[PET-OMat-S (machine-learned potential)] Zr6CuGe2 [P-62m, No. 189]: single-crystal elastic constant C44 = 65.25 GPa, ω_max(Γ) of the simulation cell = 228.9 cm-1, polycrystalline Poisson's ratio ν (Hill average) = 0.289, speed of sound (longitudinal, polycrystalline) = 5.120 km/s, transverse elastic wave velocity in the polycrystal = 2.787 km/s, Debye temperature ΘD from the average sound velocity = 340.9 K